{"formula": "Sn2Se3", "sg": "R-3m", "xc": "r2SCAN, for the best-conducting or the mean polarisation", "remark": "above a zero of ε1 at 1.36 eV that is too damped to count", "lowest plasmon energy ħω_p (highest-conductivity or averaged polarization) [eV]": 16.89}
{"formula": "PbCuOSe", "sg": "P4/nmm", "xc": "r2SCAN, for the best-conducting or the mean polarisation", "lowest plasmon energy ħω_p (highest-conductivity or averaged polarization) [eV]": 1.48}